{"formula": "dissociative electron capture by gaseous SiCl2(PH3) to form the SiCl2⁻ anion and neutral PH3", "xc": "CCSD(T)//ωB97X-D3(BJ)", "remark": "not checked against measurements", "thermochemical threshold energy at 0 K [eV]": -0.90}
{"formula": "benzotriazole adsorbed on amorphous Si2N2O with 1.7 NH2, 3.4 OH and 3.4 NH per nm²", "case": "coverage 0.85 per nm², intact", "xc": "r2SCAN+rVV10", "remark": "one small patch, and a learned potential made the glass; the surface is metastable, as it has a lower form", "shortest hydrogen bond (N-H···O, from the adsorbate's H to the acceptor) [Å]": 1.83, "largest change in N-H bond length on adsorption [Å]": 0.019, "largest change in N-N bond length on adsorption [Å]": -0.015}
{"formula": "solid Ba(C13H25N2)2 (C13H25N2 has SMILES CC(=CC(C)=NC(C)(C)C)[N-]C(C)(C)C)", "case": "molecular crystal, space group P21/c, 4 formula units per primitive cell", "xc": "r2SCAN-D4//rev-vdW-DF2", "remark": "the same calculation in rev-vdW-DF2 missed its lab check on differences between like compounds", "static sublimation energy (no vibrations) [kJ/mol]": 134.4, "sublimation enthalpy at 298 K (estimated as the static energy minus 2RT) [kJ/mol]": 129.5, "D4 dispersion part of the static sublimation energy [kJ/mol]": 99.7}
{"formula": "Zr-substituted perovskite SrTiO3 (1 Zr on Ti sites per 4 formula units)", "case": "(001) film at 0% biaxial strain, space group P1", "xc": "PBEsol", "remark": "not checked against measurements; for one orientation of the dopants", "strain energy relative to the stress-free cell [meV per formula unit]": 1.8, "mean in-plane stress (positive if tensile) [GPa]": 0.9}